First-principles data

Compound; Symmetry; Case; Functional; Remark; WF [eV]
Rh5W; P-62m, hexagonal; (10-10) surface, thickness t = 4.1 Å; GGA-PBEsol; -; 4.5
TiZrHf2N4; R-3m, rhombohedral; (11-20) surface, thickness t = 4.7 Å; r²SCAN; -; 3.3
PdNi4; -; (110) film, about 9 Å thick ({100} on the underlying cubic axes); HSE; doubtful: the run may have ended in a false, metastable or unconverged electronic or spin state; 4.5
TiNb3Hf2C6; C2/m, monoclinic; (100) surface, thickness t = 9.5 Å; BEEF-vdW; -; 3.9
NbTi2; I4/mmm, tetragonal; (001) surface, thickness t = 13.1 Å; GGA-PBEsol; -; 3.4
Al4Ni2Co; C2/m, monoclinic; (001) surface, thickness t = 12.4 Å; r²SCAN; -; 4.7
Sn4AuNi; P2_1/c, monoclinic; (010) surface, thickness t = 12.7 Å; r²SCAN; -; 4.4
TiWSiC3; P3m1, trigonal; (11-20) surface, thickness t = 9.5 Å; GGA-PBEsol; -; 4.3
FeAs4; C2/m, monoclinic; (001) surface, thickness t = 9.3 Å; optPBE-vdW; -; 5.0
AlY; Cmcm, orthorhombic; (001) surface, thickness t = 8.8 Å; LDA; -; 3.7
InMgSr3; Cmcm, orthorhombic; (010) surface, thickness t = 11.0 Å; optPBE-vdW; -; 2.8
BiLa2Te; I4_1/amd, tetragonal; (101) surface, thickness t = 11.6 Å; optPBE-vdW; -; 3.5
GaIn2As2Sb; P-3m1, trigonal; (10-10) surface, thickness t = 6.8 Å; GGA-PBEsol; -; 4.2
NbIr; P21/m; (001) surface, 9.8 Å film; r²SCAN; -; 4.0
Sn6SSe5; C2/m, monoclinic; (010) surface, thickness t = 18.9 Å; HISS; -; 4.3
Hg2Yb; -; slab cut parallel to the (11-20) plane, ca. 10 Å thick, outermost mercury exchanged for gold; HSE; -; 3.7
Mg6AuBi2; P-62m; (10-10) surface, 13.2 Å film; r2SCAN+SOC; -; 3.7
AlIr2Ta2Sb; I-42d, tetragonal; (110) surface, thickness t = 10.7 Å; GGA-PBEsol; -; 4.4
Zn3Ru; -; slab cut parallel to the (100) plane, ca. 7 Å thick, outermost zinc exchanged for silver; GGA-PBEsol; -; 4.6
Zn2LaMg2; -; slab cut parallel to the (100) plane, roughly 9 angstroms thick, using the ordered phase's crystallographic axes, outermost lanthanum atoms replaced by cerium; LDA+SOC; -; 3.6
Sc5SiSe4; I4/m, tetragonal; (100) surface, thickness t = 8.6 Å; HSE; doubtful; 3.0
Au4Ni; I4/m, tetragonal; (101) surface, thickness t = 10.0 Å; r²SCAN; -; 5.0
PtBaGe; P2_13, cubic; (001) surface, thickness t = 6.7 Å; GGA-PBEsol; -; 2.5
copper molybdate; Cmcm, orthorhombic; (100) surface, thickness t = 8.4 Å; r2SCAN+rVV10; -; 6.2
Bi2Pd5Sr; -; slab cut parallel to the (001) plane, roughly 12 angstroms thick, using the ordered phase's crystallographic axes, outermost bismuth atoms replaced by arsenic; AM05; -; 4.6
Pd5Ag7; C2/m; (100) surface, 12.9 Å film; GGA-PBEsol; -; 5.0
Rh2CeGe2; I4/mmm, tetragonal; (100) surface, thickness t = 8.2 Å; LDA+SOC; doubtful; 4.4
Al7Ag3; C2/m, monoclinic; (110) surface, thickness t = 5.8 Å; HSEsol; -; 4.1
SnIrS4; C2/m, monoclinic; 2D sheet, layer count 1; LDA; -; 6.5
GaHgTeI; -; substitutional cadmium impurity at the gallium site (CdGa) in a sheet, site fraction 1/9; LDA; doubtful; 5.3
InCuHf2; I4/mmm, tetragonal; (100) surface, thickness t = 8.8 Å; GGA-PBEsol; -; 4.1
Ir3Cr; P6_3/mmc, hexagonal; (0001) surface, thickness t = 8.5 Å; LDA; -; 5.7